* a-InGaZnO4 cooled at a rate of 270 × 10¹² K/s, In atom (neighbours O at 2.05, 2.08, 2.10 and 2.24 Å; nearest metal Ga at 2.94 Å; 2.4 Å from the defect) at an O vacancy (charge +1; the missing O was bonded to 2 In and 1 Ga; nearest metals In at 1.1 Å, In at 2.4 Å, Ga at 2.9 Å, Ga at 3.3 Å and Zn at 3.7 Å): LAK on r2SCAN geometries (remark: a learned potential made the glass; the structure isn't a minimum in HSE06; this form is never the stable one in HSE06) net s spin on the atom (in its PAW sphere) 0.038 electrons, net p spin on the atom (in its PAW sphere) 0.044 electrons, net d spin on the atom (in its PAW sphere) 0.009 electrons